First-principles data

| crystal | space group | system | method | remark | result |
|---|---|---|---|---|---|
| Ge_Mo defect 2.5 Å below the Mo(111) surface | - | - | r²SCAN+rVV10 on rescaled rev-vdW-DF2 geometries | the same calculation in rev-vdW-DF2 missed its lab check on pure metals | E$_{sub}$ (Ge replacing Mo, solid Ge and Mo as references) 0.51 eV; segregation energy ΔE$_{seg}$ referenced to a like site 5.2 Å beneath the surface (negative values favour this site) 0.12 eV |
| gas-phase reaction ZnCl(NEt2) → ZnCl(NHEt) + C2H4 | - | - | r²SCAN-D4//PBE0-D3(BJ) | not checked against measurements | Δ‡H at 298 K (one step) 256.8 kJ/mol |
| wurtzite Al0.67Sc0.33N with Zn on 8.33% of the cation sites and Hf on 8.33% of the cation sites | - | stress-free, one quasi-random Al24Sc16Hf4Zn4N48 cell | r2SCAN | not checked against measurements | lattice constant a 3.335 Å; c-axis length 4.995 Å |
| gaseous RuO4 | - | name: ruthenium tetroxide | PBE0-D3(BJ)//ωB97X-D3(BJ) | not checked against measurements | E(neutral) − E(anion) with both at the neutral equilibrium geometry 2.72 eV; adiabatic electron affinity (EA_a) 3.14 eV |
| anatase TiO2 | I41/amd | Cu on Ti's site | HSE06 | this method missed its lab check on levels | luminescence band width at 300 K for capture of an electron by the defect with charge -1 0.67 eV |
| Mo in place of one Si atom in the top plane of the Ru/Si-terminated CsCl-type RuSi(110) surface | - | - | rev-vdW-DF2 | - | z(Mo) − z(top atoms of clean surface) 0.05 Å; Mo offset from the lattice site 0.05 Å; distance from the molybdenum atom to its nearest ruthenium neighbor 2.62 Å; distance from the molybdenum atom to its nearest silicon neighbor 2.80 Å; AIM atomic charge q_Mo 0.71 e; maximum host-atom displacement 0.17 Å |
| wet-etch step in which aqueous HF$_2$⁻ with NH$_4$⁺ cleaves the Ge-Ge bond of Ge(GeH$_3$)(OH)$_2$-GeH$_3$ (cluster model of Ge) | - | direct mechanism with no adduct intermediate, 3 additional explicit waters, preformed etchant complex at 1 mol/L | ωB97M-V/C-PCM//B3LYP-D4 | this method missed its lab check | Gibbs energy change ΔG for forming the prereaction complex from the separated reactants at 25 °C 20.0 kJ/mol; G$_{rel}$ of the first TS (Ge-F forming, Ge-Ge breaking) at 25 °C, referenced to the free reactants 127.8 kJ/mol; intermediate free energy referenced to the free reactants (bond broken, entering group bonded to the centre, 25 °C) 122.0 kJ/mol; free energy of the hydrogen-transfer transition state TS2 with respect to the isolated reactants at 25 °C 122.3 kJ/mol; Gibbs free energy of the product complex relative to the separated reactants at 25 °C 22.8 kJ/mol |
| ZnPd$_2$ | Pnma | - | RPBE//rev-vdW-DF2 | not checked against measurements; counts from a falsely ferromagnetic state of an element | enthalpy of formation -0.45 eV per atom |
| interstitial C near the interface of SiO2 on the polar faces of 4H-SiC | - | 6.1 Å into the 4H-SiC from interface 2, the C face, (000-1), of 4H-SiC against SiO2, bonded to 1 C + 2 Si at charge +2, bonded to 4 Si at charge -2, Fermi level at the VBM of 4H-SiC, against graphite | r2SCAN | one site in one model; a lower state of another sort isn't counted; the defect moves or rebonds away from this site; not checked against measurements | defect formation energy in charge state -1 8.51 eV |
| the gas-phase ligand exchange WOF4 + Al(CH3)3 → WO(CH3)F3 + Al(CH3)2F | - | - | transition-state theory with Eckart tunneling on ωB97M-V//ωB97X-D3(BJ) | not checked against measurements; overstated, as the saddle lies below the reactants | common logarithm of the limiting high-pressure reaction probability per collision at 100 °C -0.4; common logarithm of the limiting high-pressure reaction probability per collision at 200 °C -1.4; common logarithm of the limiting high-pressure reaction probability per collision at 300 °C -2.1; common logarithm of the limiting high-pressure reaction probability per collision at 400 °C -2.6 |
| an adlayer of HCOO on Co(0001) | - | 0.85 nm² cell | rev-vdW-DF2 | - | WF at 1.2 per nm² 4.89 eV; adsorbate Bader charge, averaged over the adlayer, at 1.2 adsorbates/nm² -0.64 e; WF at 2.4 per nm² 4.64 eV; adsorbate Bader charge, averaged over the adlayer, at 2.4 adsorbates/nm² -0.64 e; WF at 3.5 per nm² 4.43 eV; adsorbate Bader charge, averaged over the adlayer, at 3.5 adsorbates/nm² -0.63 e |
| gaseous WOCl | - | 10 Pa in 100 Pa N$_2$ | unimolecular rate theory on PBE0-D3(BJ) | the same calculation in ωB97M-V missed its lab check on main-group rates; spin-orbit coupling is treated only roughly; a ground state's spin is unsure | upper-limit log10 k$_{tot}$ (k$_{tot}$ in s⁻¹), single-step unimolecular dissociation, all channels, 100 °C -54.4; upper-limit log10 k$_{tot}$ (k$_{tot}$ in s⁻¹), single-step unimolecular dissociation, all channels, 200 °C -40.9; upper-limit log10 k$_{tot}$ (k$_{tot}$ in s⁻¹), single-step unimolecular dissociation, all channels, 300 °C -32.1; upper-limit log10 k$_{tot}$ (k$_{tot}$ in s⁻¹), single-step unimolecular dissociation, all channels, 400 °C -26.0 |